Relaxed structures from a DFT study of these cases:
- an O vacancy with added 2 H near the interface of La-doped HfO2/SiO2 on Si(001)
- an O vacancy near the interface of La-doped HfO2/SiO2 on Si(001)

They can include metastable forms and reference structures, such as a clean host or a free molecule. Learned potentials proposed many of the starting structures, and made any amorphous part.

A periodic cell (H6Hf29La4O127Si122), relaxed in r2SCAN:
288
Lattice="10.8885 0 0 0 10.8885 0 -0.2157 0.2866 38.3443" pbc="T T T"
Si 7.359 1.466 0.128
Si 6.428 6.572 0.311
Si 3.562 9.454 0.292
Si 1.653 6.985 0.45
Si 9.257 3.94 0.461
Si 4.299 4.318 0.511
Si 9.959 10.011 0.483
Si 0.697 0.934 0.598
Si 5.537 2.595 1.485
Si 5.326 8.298 1.51
Si -0.005 8.182 1.641
Si 8.015 5.481 1.693
Si 8.259 0.061 1.781
Si 10.763 2.752 1.811
Si 2.504 10.9 1.774
Si 2.783 5.499 1.851
Si 4.042 1.392 2.928
Si 6.737 9.571 2.945
Si 6.728 4.029 3.026
Si 9.446 6.852 2.975
Si 1.32 4.119 3.07
Si 4.09 6.958 3.097
Si 9.446 1.456 3.235
Si 1.256 9.506 3.16
Si 5.37 0.032 4.335
Si 8.089 8.209 4.346
Si 2.703 2.743 4.373
Si 5.404 5.476 4.377
Si 10.808 5.497 4.374
Si 8.054 2.791 4.511
Si 2.67 8.206 4.484
Si 10.817 10.917 4.489
Si 4.018 4.136 5.742
Si 6.773 6.827 5.747
Si 1.34 1.394 5.782
Si 6.688 1.381 5.781
Si 9.47 4.156 5.786
Si 1.28 6.827 5.779
Si 9.425 9.55 5.771
Si 4.042 9.59 5.775
Si 5.352 2.772 7.127
Si 10.833 2.769 7.114
Si 2.648 5.465 7.12
Si 5.394 8.195 7.104
Si 10.811 8.208 7.123
Si 8.078 10.913 7.121
Si 8.12 5.502 7.151
Si 2.687 10.927 7.153
Si 4.012 1.42 8.511
Si 9.451 1.396 8.464
Si 1.295 4.119 8.489
Si 6.738 4.121 8.484
Si 4.019 6.837 8.468
Si 9.473 6.864 8.505
Si 1.3 9.559 8.492
Si 6.735 9.559 8.486
Si 8.072 2.731 9.844
Si -0.049 5.497 9.84
Si 5.376 5.484 9.844
Si 8.096 8.213 9.845
Si -0.049 10.957 9.831
Si 5.4 10.95 9.838
Si 2.629 2.757 9.858
Si 2.658 8.178 9.851
Si 9.467 4.103 11.137
Si 4.005 4.104 11.19
Si 1.312 6.81 11.249
Si 6.745 6.846 11.205
Si 4.036 9.584 11.154
Si 9.457 9.607 11.158
Si 1.284 1.419 11.252
Si 6.706 1.406 11.278
Si 8.103 5.407 12.496
Si 5.39 8.255 12.527
Si 10.808 8.251 12.497
Si 2.712 10.932 12.542
Si 5.268 2.757 12.639
Si 10.782 2.814 12.585
Si 2.67 5.389 12.611
Si 8.142 10.944 12.581
Si 4.046 6.85 13.839
Si 9.478 6.802 13.776
Si 1.296 9.618 13.842
Si 6.701 4.125 13.912
Si 6.768 9.594 13.925
Si 9.442 1.465 13.975
Si 3.909 1.39 14.1
Si 1.302 4.027 14.064
Si 0.325 0.442 15.103
Si 0.234 5.814 15.135
Si 7.911 7.903 15.092
Si 2.474 8.028 15.086
Si 5.615 5.766 15.194
Si 5.633 0.274 15.277
Si 7.799 2.576 15.294
Si 2 2.151 15.444
O 1.349 6.937 15.562
O 6.752 6.883 15.646
O 6.718 1.418 15.757
H 4.995 5.207 16.422
O 8.804 8.386 16.379
H 10.795 10.811 16.423
O 3.165 8.578 16.46
O 8.329 3.348 16.64
O 10.511 5.386 16.585
O 5.077 10.431 16.635
O 2.078 2.344 17.117
Si 3.809 9.743 17.353
O 2.694 10.825 17.718
Si 8.903 8.322 17.97
Si 8.133 3.987 18.109
O 7.262 5.357 18.101
Si 10.519 5.632 18.159
Si 1.959 1.238 18.337
O 9.92 7.128 18.527
O 9.458 9.741 18.454
O 0.405 0.812 18.595
O 7.475 7.966 18.633
O 9.582 4.439 18.739
O 4.304 9.095 18.748
O 1.092 5.61 18.851
O 7.382 2.9 19.01
Si 6.918 6.522 19.19
O 5.288 6.635 19.199
Si 10.316 10.718 19.424
O 2.586 1.63 19.779
Si 4.355 7.825 19.768
O 5.567 1.168 19.863
Si 2.033 5.816 20.146
O 2.865 7.212 20.074
Si 6.468 2.431 20.248
O 3.135 4.653 20.246
O 0.291 9.619 20.312
O 9.357 0.679 20.363
O 7.595 6.284 20.631
O 5.565 3.726 20.74
O 5.203 8.565 20.947
O 2.835 9.792 20.995
Hf 4.661 10.696 21.009
O 0.595 3.194 21.285
H 9.618 4.954 21.252
Si 4.238 4.417 21.425
La 9.875 7.604 21.4
O 7.456 2.269 21.536
O 0.997 5.775 21.457
Si 1.359 9.836 21.577
Hf 2.145 2.043 21.728
O 8.439 9.292 21.651
Si -0.018 4.497 21.938
Hf 8.323 0.444 22.027
O 4.848 5.728 22.12
O 1.041 0.393 22.247
O 6.321 10.665 22.154
O 3.847 0.935 22.372
Hf 6.665 8.62 22.444
O 3.484 3.456 22.471
La 7.265 4.634 22.537
O 0.896 8.65 22.559
H 2.666 7.627 22.915
O 7.241 6.88 23.228
O 10.386 4.288 23.443
O 9.539 0.696 23.494
O 9.848 7.375 23.64
O 4.988 8.608 23.608
O 2.692 7.188 23.774
O 1.895 2.067 23.946
Hf 4.772 6.617 24.062
O 5.768 2.342 24.162
Hf 3.947 1.7 24.306
O 7.434 9.264 24.319
O 6.05 4.936 24.387
Hf 0.357 0.895 24.485
Hf 0.683 8 24.633
Hf 8.277 7.488 25.01
O 1.139 10.031 25.036
O 3.998 10.792 25.163
O 0.747 6.025 25.255
Hf 5.677 9.553 25.389
Hf 10.556 4.355 25.519
O 8.84 5.537 25.601
O 10.358 2.245 25.695
Hf 5.978 3.548 25.814
O 4.033 5.948 25.759
O 9.848 8.393 26.053
O 4.143 2.666 26.22
O 7.673 2.799 26.344
O 1.917 7.977 26.337
Hf 2.657 9.87 26.639
Hf 2.234 5.997 26.737
O 6.594 10.74 26.738
O 1.384 4.102 26.756
O 4.45 8.688 26.771
O 1.767 0.855 27.032
O 7.517 7.542 27.025
O 6.334 5.067 27.216
Hf 5.371 6.898 27.194
Hf 9.136 1.972 27.452
O 9.787 4.135 27.522
Hf 8.285 5.56 27.647
O 9.713 10.909 27.636
Hf 3.232 1.938 27.926
Hf 9.048 8.825 27.955
O 4.058 10.895 28.044
O 3.769 5.97 28.193
O 1.073 6.151 28.414
O 1.764 9.529 28.505
Hf 6.171 0.311 28.588
O 9.353 6.872 28.704
O 10.721 2.177 28.79
Hf 0.668 4.08 28.773
O 7.644 1.796 28.955
O 5.077 2.119 29.099
O 2.496 3.392 29.133
O 7.528 9.623 29.099
Hf 0.426 11.103 29.06
O 5.798 7.211 29.229
O 7.969 4.731 29.479
O 10.393 9.206 29.453
O 2.305 0.927 29.694
Hf 1.155 7.722 29.75
O 3.218 7.987 29.885
Hf 3.281 10.012 30.022
Hf 4.158 6.154 30.137
Hf 6.717 3.286 30.188
O 5.296 10.163 30.175
O 5.109 4.405 30.532
O -0.044 4.648 30.647
Hf 6.489 8.553 30.595
O 2.208 5.745 30.829
Hf 9.117 5.887 30.903
O 8.142 7.597 30.919
O -0.062 0.531 31.095
O -0.156 7.178 31.098
La 3.601 2.326 31.216
O 1.508 9.234 31.239
O 6.122 1.981 31.685
O 1.185 2.898 31.738
O 5.153 7.362 31.721
Si 1.363 4.666 31.796
O 7.892 4.202 31.87
La 9.777 9.075 31.912
O 3.406 10.836 31.918
Si 0.077 1.755 32.148
O 9.45 2.254 32.31
O 7.281 9.579 32.449
O 2.955 4.271 32.577
O 9.229 6.441 32.955
Si 8.517 3.318 33.087
O 0.685 5.225 33.147
Hf 2.316 9.63 33.085
Si 6.047 1.927 33.309
Si 4.671 7.382 33.284
O 3.137 7.865 33.347
O 0.568 1.275 33.647
O 4.835 2.998 33.647
O 5.787 0.42 33.829
Si 4.002 4.427 33.798
O 4.845 5.82 33.755
O 7.402 2.514 33.942
Si 10.165 5.547 33.882
O 0.309 9.681 33.874
Si 6.504 9.821 33.855
O 5.535 8.519 34.07
O 9.396 4.134 34.15
O 3.09 10.602 34.648
Si 0.069 11.051 34.751
O 9.446 0.514 35.234
O 3.287 4.438 35.222
O 7.423 9.845 35.211
O 10.516 6.15 35.334
Si 2.635 0.378 36.014
O 2.775 1.995 36.013
O 1.01 10.99 36.071
Si 8.271 10.791 36.21
Si 2.517 3.552 36.314
O 0.966 4.03 36.323
Si 0.113 5.375 36.659
O 7.278 0.95 37.009
O 9.073 9.94 37.347
O 3.478 10.632 37.263
H 6.85 7.377 37.42
O 9.713 4.959 37.525
O 0.986 6.445 37.478
H 0.848 1.782 37.635
O 3.151 3.894 37.744
O 8.032 3.09 38.198
O 5.096 5.721 38.194
O 2.425 8.449 38.231

A periodic cell (H6Hf29La4O127Si122), relaxed in r2SCAN:
288
Lattice="10.8885 0 0 0 10.8885 0 -0.2157 0.2866 38.3443" pbc="T T T"
Si 7.341 1.525 0.146
Si 6.42 6.631 0.33
Si 3.545 9.499 0.282
Si 9.245 3.997 0.461
Si 4.292 4.371 0.507
Si 1.628 7.033 0.455
Si 9.938 10.062 0.499
Si 0.678 0.984 0.605
Si 5.522 2.653 1.501
Si 5.309 8.354 1.521
Si 8.009 5.537 1.704
Si 10.868 8.235 1.655
Si 2.495 0.065 1.769
Si 8.241 0.118 1.797
Si 10.749 2.808 1.816
Si 2.765 5.546 1.849
Si 4.026 1.446 2.94
Si 6.719 4.087 3.041
Si 9.433 6.908 2.995
Si 6.718 9.628 2.962
Si 1.305 4.173 3.082
Si 4.071 7.009 3.104
Si 9.433 1.514 3.247
Si 1.249 9.563 3.168
Si 5.355 0.091 4.354
Si 2.689 2.798 4.388
Si 5.392 5.534 4.391
Si 10.797 5.554 4.392
Si 8.074 8.267 4.364
Si 10.808 0.087 4.501
Si 8.043 2.85 4.529
Si 2.658 8.261 4.497
Si 6.674 1.441 5.802
Si 1.326 1.453 5.802
Si 4.005 4.194 5.759
Si 9.457 4.217 5.808
Si 1.267 6.886 5.799
Si 6.759 6.887 5.767
Si 4.027 9.648 5.796
Si 9.413 9.61 5.788
Si 8.066 0.084 7.141
Si 5.337 2.833 7.149
Si 10.822 2.831 7.136
Si 2.637 5.525 7.14
Si 5.384 8.257 7.126
Si 10.799 8.27 7.145
Si 2.673 0.101 7.176
Si 8.108 5.564 7.175
Si 3.997 1.483 8.539
Si 9.436 1.46 8.485
Si 1.285 4.179 8.515
Si 6.723 4.184 8.507
Si 4.008 6.9 8.489
Si 9.461 6.928 8.533
Si 1.286 9.621 8.518
Si 6.725 9.622 8.513
Si 5.387 0.125 9.866
Si 10.824 0.136 9.854
Si 2.616 2.82 9.892
Si 8.056 2.792 9.865
Si -0.055 5.561 9.865
Si 5.364 5.55 9.868
Si 2.652 8.243 9.873
Si 8.087 8.279 9.878
Si 3.996 4.173 11.222
Si 9.454 4.165 11.153
Si 6.73 6.911 11.235
Si 4.024 9.649 11.189
Si 9.445 9.683 11.192
Si 1.265 1.481 11.285
Si 6.691 1.471 11.308
Si 1.312 6.878 11.274
Si 8.092 5.469 12.513
Si 10.815 8.328 12.513
Si 2.695 0.107 12.577
Si 8.12 0.125 12.622
Si 10.756 2.879 12.61
Si 2.669 5.464 12.648
Si 5.381 8.323 12.565
Si 5.26 2.827 12.671
Si 9.474 6.879 13.765
Si 6.702 4.19 13.947
Si 4.049 6.922 13.895
Si 1.294 9.675 13.894
Si 9.416 1.538 14.018
Si 6.754 9.658 13.978
Si 3.885 1.467 14.128
Si 1.28 4.097 14.077
Si 0.299 0.504 15.13
Si 0.212 5.89 15.132
Si 7.944 7.974 15.122
Si 5.643 5.841 15.231
Si 2.47 8.083 15.156
Si 5.596 0.343 15.313
Si 7.771 2.64 15.358
Si 1.952 2.222 15.454
O 1.338 6.988 15.607
O 6.808 6.931 15.699
O 6.683 1.48 15.803
O 8.898 8.46 16.375
H 5.029 5.277 16.459
H 10.784 10.918 16.474
O 10.427 5.478 16.564
O 3.146 8.611 16.56
O 8.254 3.39 16.738
O 5.006 10.522 16.676
O 1.959 2.424 17.126
Si 3.729 9.856 17.389
O 2.569 10.902 17.691
Si 8.924 8.394 17.975
Si 10.521 5.707 18.136
Si 8.141 4.007 18.223
O 7.183 5.319 18.278
Si 1.888 1.334 18.364
O 7.435 8.008 18.472
O 9.411 9.821 18.518
O 9.93 7.197 18.566
O 0.35 0.894 18.75
O 9.591 4.539 18.761
O 1.119 5.59 18.761
O 5.148 6.79 18.938
O 4.218 9.288 18.858
Si 6.77 6.653 19.098
O 7.618 2.877 19.227
Si 10.276 10.743 19.541
O 2.645 1.773 19.712
Si 4.209 7.857 19.691
O 5.762 1.045 19.765
O 2.712 7.288 19.963
O 3.342 4.812 20.111
Si 2.068 5.785 20.056
Si 6.602 2.285 20.334
O 0.29 9.62 20.346
O 9.351 0.592 20.614
O 7.22 6.654 20.647
O 5.643 3.57 20.741
Hf 4.774 10.598 20.849
O 4.965 8.413 21.011
O 2.75 10.263 21.002
H 9.677 4.685 21.219
Si 4.295 4.289 21.326
O 0.702 2.929 21.367
O 1.049 5.574 21.356
La 10.014 7.436 21.517
O 8.56 9.11 21.58
Si 1.328 9.857 21.611
Hf 2.291 1.753 21.739
O 7.428 2.004 21.716
Si 0.083 4.277 21.886
O 6.403 10.265 21.94
Hf 6.792 8.204 22.149
O 4.252 1.011 22.239
O 4.995 5.484 22.201
Hf 8.291 11.038 22.237
O 3.375 3.415 22.278
O 1.141 8.505 22.415
O 0.938 0.304 22.465
La 7.302 4.46 22.747
O 7.987 6.769 22.98
O 10.504 4.23 23.42
O 2.775 6.895 23.63
O 5.452 8.136 23.746
O 10.252 7.425 23.78
O 9.617 0.247 23.863
O 2.277 1.806 23.978
O 5.851 3.019 23.999
Hf 4.583 6.402 23.96
O 7.663 9.244 24.13
Hf 4.433 1.583 24.198
Hf 1.217 7.79 24.437
H 9.146 10.607 24.533
O 6.437 5.444 24.626
Hf 0.785 0.785 24.746
Hf 8.584 7.484 24.904
O 1.396 9.78 24.987
Hf 5.955 9.848 25.14
O 4.023 10.674 25.09
O 0.963 5.873 25.27
Hf 10.7 4.275 25.478
O 9.09 5.562 25.584
O 10.413 2.177 25.654
O 4.239 5.634 25.826
Hf 5.941 3.863 25.864
O 4.376 2.537 26.178
O 9.751 8.536 26.151
O 2.248 7.786 26.31
O 7.687 3.09 26.38
O 4.761 8.616 26.489
Hf 2.881 9.727 26.539
O 1.854 0.821 26.654
O 6.777 10.719 26.717
O 1.53 3.901 26.768
Hf 2.372 5.802 26.767
O 7.434 7.432 26.797
Hf 9.136 2.015 27.389
Hf 5.421 6.93 27.36
O 9.908 4.099 27.474
O 6.35 5.095 27.468
Hf 8.344 5.489 27.531
O 9.673 10.936 27.65
Hf 3.205 1.925 27.759
Hf 8.948 8.844 27.932
O 4.079 10.85 27.939
O 3.828 5.954 28.256
O 1.085 6.072 28.349
O 1.708 9.541 28.388
Hf 6.152 0.325 28.54
O 9.254 6.866 28.64
O 10.714 2.135 28.758
Hf 0.687 4.016 28.789
O 7.614 1.802 28.88
O 5.037 2.104 29.037
O 2.545 3.358 29.077
O 7.46 9.659 29.131
Hf 0.343 11.048 29.076
O 5.769 7.305 29.277
O 8.115 4.634 29.409
O 10.33 9.177 29.416
O 2.262 0.907 29.512
Hf 1.127 7.732 29.6
O 3.184 7.997 29.757
Hf 3.225 10.018 29.95
Hf 6.728 3.315 30.102
O 5.235 10.212 30.15
Hf 4.131 6.182 30.212
O 5.137 4.453 30.476
O -0.036 4.626 30.634
Hf 6.476 8.653 30.669
O 2.199 5.744 30.792
Hf 9.107 5.89 30.806
O 8.09 7.586 30.898
O -0.16 7.148 30.959
O -0.076 0.515 31.102
La 3.609 2.335 31.094
O 1.492 9.213 31.161
O 6.131 2.016 31.612
O 1.204 2.88 31.691
O 5.086 7.448 31.727
O 7.861 4.271 31.82
Si 1.364 4.659 31.77
O 3.317 10.895 31.833
La 9.789 8.979 31.92
Si 0.063 1.773 32.119
O 9.455 2.339 32.217
O 2.967 4.278 32.511
O 7.266 9.594 32.471
O 9.302 6.523 32.9
Si 8.507 3.375 33.017
Hf 2.272 9.692 33.038
O 0.702 5.219 33.127
Si 6.05 1.966 33.24
Si 4.616 7.439 33.299
O 3.085 7.929 33.349
O 0.513 1.321 33.635
O 4.854 3.042 33.593
O 4.794 5.865 33.722
O 5.767 0.463 33.77
Si 3.988 4.443 33.755
Si 10.182 5.587 33.847
O 0.285 9.723 33.838
O 7.416 2.533 33.866
Si 6.474 9.866 33.872
O 9.365 4.199 34.089
O 5.494 8.569 34.077
O 3.048 10.658 34.598
Si 0.031 11.086 34.736
O 9.41 0.534 35.223
O 3.256 4.441 35.166
O 7.37 9.901 35.233
O 10.524 6.175 35.306
Si 2.608 0.407 35.989
O 2.748 2.024 36.008
O 0.983 11.017 36.044
Si 8.241 10.84 36.229
Si 2.509 3.585 36.301
O 0.963 4.075 36.331
Si 0.1 5.419 36.654
O 7.259 1.01 37.018
O 3.452 10.645 37.225
H 6.842 7.438 37.438
O 9.049 9.991 37.358
O 9.692 5 37.506
O 0.955 6.503 37.474
H 0.819 1.814 37.63
O 3.182 3.95 37.704
O 8.017 3.146 38.205
O 5.09 5.78 38.202
O 2.404 8.493 38.233

A periodic cell (H6Hf29La4O127Si122, charge +1, net moment 1 μB), relaxed in r2SCAN:
288
Lattice="10.8885 0 0 0 10.8885 0 -0.2157 0.2866 38.3443" pbc="T T T"
Si 7.327 1.504 0.146
Si 6.413 6.598 0.321
Si 3.543 9.479 0.288
Si 9.235 3.968 0.461
Si 4.28 4.352 0.505
Si 1.633 7.016 0.454
Si 9.935 10.039 0.488
Si 0.678 0.96 0.607
Si 5.508 2.623 1.489
Si 5.307 8.322 1.514
Si 10.86 8.205 1.643
Si 7.997 5.503 1.7
Si 2.487 0.033 1.775
Si 8.234 0.086 1.785
Si 10.742 2.779 1.813
Si 2.761 5.523 1.85
Si 4.024 1.408 2.935
Si 6.71 4.048 3.032
Si 9.431 6.87 2.983
Si 6.719 9.589 2.952
Si 1.304 4.139 3.074
Si 4.073 6.976 3.101
Si 9.429 1.476 3.238
Si 1.241 9.523 3.162
Si 5.353 0.047 4.344
Si 2.685 2.757 4.379
Si 5.386 5.492 4.384
Si 10.792 5.512 4.382
Si 8.072 8.223 4.354
Si 10.801 0.044 4.492
Si 8.035 2.805 4.518
Si 2.652 8.22 4.49
Si 4.002 4.146 5.75
Si 1.324 1.405 5.789
Si 6.673 1.391 5.791
Si 9.454 4.168 5.794
Si 1.265 6.838 5.788
Si 6.758 6.839 5.755
Si 4.026 9.601 5.783
Si 9.411 9.562 5.777
Si 5.334 2.78 7.137
Si 10.817 2.778 7.122
Si 2.632 5.472 7.129
Si 5.378 8.203 7.113
Si 10.795 8.217 7.133
Si 8.063 10.92 7.13
Si 8.104 5.51 7.161
Si 2.67 10.937 7.162
Si 3.997 1.424 8.522
Si 9.437 1.402 8.473
Si 1.283 4.121 8.501
Si 6.722 4.126 8.495
Si 4.006 6.84 8.477
Si 9.459 6.869 8.516
Si 1.286 9.564 8.502
Si 6.723 9.563 8.497
Si 10.823 0.072 9.841
Si 5.385 10.951 9.848
Si 8.055 2.732 9.854
Si 2.615 2.758 9.875
Si 5.36 5.485 9.857
Si 10.825 5.497 9.851
Si 2.646 8.179 9.859
Si 8.082 8.213 9.861
Si 9.451 4.103 11.146
Si 3.996 4.102 11.21
Si 6.73 6.842 11.222
Si 4.027 9.578 11.166
Si 9.445 9.609 11.171
Si 1.269 1.415 11.267
Si 6.692 1.403 11.29
Si 1.304 6.808 11.257
Si 8.088 5.401 12.513
Si 5.377 8.249 12.548
Si 10.803 8.25 12.501
Si 10.759 2.81 12.595
Si 2.659 5.388 12.628
Si 2.699 10.919 12.552
Si 8.12 10.935 12.597
Si 5.264 2.753 12.659
Si 9.468 6.806 13.774
Si 6.701 4.113 13.946
Si 4.042 6.84 13.866
Si 1.297 9.595 13.861
Si 9.421 1.455 13.987
Si 6.757 9.58 13.955
Si 3.903 1.373 14.104
Si 1.281 4.022 14.07
Si 0.305 0.421 15.095
Si 0.213 5.816 15.133
Si 7.914 7.89 15.119
Si 2.47 8.007 15.125
Si 5.617 5.757 15.22
Si 5.613 0.254 15.306
Si 7.788 2.55 15.332
Si 1.979 2.124 15.408
O 1.337 6.919 15.592
O 6.766 6.86 15.687
O 6.695 1.4 15.791
O 8.817 8.363 16.412
H -0.092 10.822 16.435
H 4.994 5.204 16.451
O 3.162 8.536 16.513
O 10.434 5.416 16.575
O 8.32 3.277 16.71
O 5.056 10.419 16.672
O 2.039 2.283 17.088
Si 3.816 9.698 17.404
O 2.681 10.758 17.788
Si 8.88 8.291 18.003
Si 10.518 5.639 18.146
Si 8.177 3.91 18.181
O 7.244 5.239 18.212
Si 1.927 1.198 18.31
O 9.387 9.72 18.522
O 0.379 0.772 18.642
O 9.905 7.111 18.59
O 7.439 7.893 18.617
O 9.627 4.425 18.762
O 1.132 5.622 18.76
O 4.365 9.027 18.782
O 7.543 2.798 19.155
Si 6.885 6.472 19.207
O 5.259 6.572 19.238
Si 10.296 10.666 19.468
O 2.564 1.697 19.713
Si 4.364 7.781 19.815
O 5.836 0.891 19.997
O 3.162 4.591 20.139
Si 2.053 5.751 20.072
O 2.873 7.163 20.149
Si 6.599 2.263 20.34
O 0.314 9.546 20.296
O 9.398 0.591 20.504
O 5.527 3.466 20.678
O 7.494 6.316 20.694
O 2.91 9.937 20.847
O 5.167 8.447 21.094
Hf 4.809 10.577 21.182
O 0.536 3.029 21.309
Si 4.215 4.191 21.307
H 9.597 4.828 21.26
O 0.991 5.641 21.361
La 9.887 7.526 21.507
Si 1.458 9.761 21.471
Hf 2.098 1.864 21.637
O 8.404 9.201 21.635
O 7.489 2.151 21.704
Si -0.007 4.386 21.899
O 4.862 5.429 22.102
Hf 8.361 0.303 22.162
O 1.081 0.233 22.287
O 3.906 0.926 22.395
O 3.354 3.347 22.377
O 1.239 8.464 22.369
La 7.26 4.672 22.531
H 2.587 7.122 22.509
Hf 6.768 8.297 22.545
O 6.318 10.453 22.551
O 8.117 6.835 23.088
O 10.497 4.329 23.447
O 2.726 6.802 23.414
O 9.617 0.515 23.615
O 10.273 7.725 23.807
O 1.865 2.047 23.944
Hf 4.706 6.417 23.884
O 5.124 8.323 23.914
O 5.652 2.861 24.008
Hf 3.922 1.91 24.208
Hf 1.216 7.904 24.43
O 7.504 9.043 24.422
Hf 0.462 0.807 24.603
O 6.367 5.343 24.552
O 1.37 9.908 24.944
Hf 8.705 7.514 25.032
O 4.139 10.961 25.047
O 0.957 5.987 25.243
Hf 5.813 9.854 25.273
Hf 10.706 4.313 25.495
O 9.088 5.578 25.633
O 10.346 2.225 25.699
Hf 5.963 3.784 25.813
O 4.199 5.897 25.786
O 4.187 2.758 26.191
O 2.301 7.921 26.235
O 9.874 8.498 26.317
O 7.657 3.021 26.363
O 4.813 8.772 26.607
Hf 2.761 9.909 26.583
O 1.852 0.91 26.677
O 6.665 11.004 26.651
O 1.497 4.019 26.775
Hf 2.342 5.924 26.773
O 7.451 7.44 26.874
Hf 9.112 2.017 27.43
O 6.317 5.109 27.375
Hf 5.401 6.94 27.35
O 9.862 4.12 27.496
Hf 8.31 5.514 27.583
O 9.653 10.955 27.721
Hf 3.158 2.018 27.815
O 4.034 10.946 27.938
Hf 8.981 8.831 28.043
O 3.808 5.977 28.252
O 1.067 6.172 28.345
O 1.685 9.593 28.38
Hf 6.114 0.404 28.536
O 9.267 6.848 28.722
O 10.705 2.18 28.786
Hf 0.637 4.094 28.797
O 7.586 1.847 28.925
O 5.001 2.17 29.047
O 7.387 9.675 29.042
O 2.48 3.429 29.129
Hf 0.32 11.102 29.154
O 5.753 7.287 29.284
O 8.037 4.687 29.439
O 10.325 9.213 29.51
O 2.235 0.957 29.554
Hf 1.114 7.755 29.698
O 3.181 8.043 29.756
Hf 3.206 10.066 29.977
Hf 6.686 3.347 30.149
O 5.212 10.254 30.141
Hf 4.107 6.218 30.222
O 5.09 4.485 30.504
O -0.075 4.687 30.632
Hf 6.439 8.685 30.646
O 2.14 5.843 30.802
Hf 9.068 5.939 30.847
O 8.08 7.662 30.881
La 3.562 2.382 31.149
O 10.702 7.194 31.051
O -0.104 0.572 31.156
O 1.499 9.283 31.162
O 6.093 2.04 31.637
O 1.159 2.95 31.727
O 5.074 7.478 31.726
O 7.829 4.307 31.846
Si 1.324 4.729 31.787
O 3.316 10.941 31.854
La 9.737 9.014 32.011
Si 0.034 1.832 32.173
O 9.42 2.378 32.276
O 7.218 9.632 32.448
O 2.929 4.367 32.507
O 9.228 6.573 32.939
Si 8.462 3.418 33.059
O 0.637 5.281 33.132
Hf 2.271 9.733 33.067
Si 6.005 1.998 33.266
Si 4.6 7.47 33.301
O 3.066 7.956 33.333
O 4.789 3.07 33.575
O 0.513 1.37 33.672
O 4.777 5.898 33.726
O 5.74 0.493 33.792
Si 3.951 4.49 33.764
O 7.357 2.589 33.898
Si 10.128 5.639 33.88
O 0.287 9.768 33.852
Si 6.451 9.898 33.87
O 9.315 4.251 34.123
O 5.471 8.602 34.076
O 3.052 10.671 34.618
Si 0.03 11.125 34.766
O 9.404 0.564 35.231
O 3.224 4.471 35.171
O 7.387 9.912 35.197
O 10.494 6.211 35.333
Si 2.612 0.422 36.015
O 2.75 2.038 35.995
O 0.987 11.029 36.062
Si 8.236 10.841 36.228
Si 2.482 3.595 36.301
O 0.932 4.071 36.299
Si 0.082 5.416 36.662
O 7.235 0.989 37.012
O 3.455 10.65 37.239
O 9.05 9.979 37.337
H 6.84 7.403 37.429
O 9.678 4.987 37.51
O 0.965 6.475 37.476
H 0.836 1.807 37.643
O 3.142 3.952 37.707
O 8.014 3.115 38.194
O 5.084 5.749 38.189
O 2.403 8.477 38.218
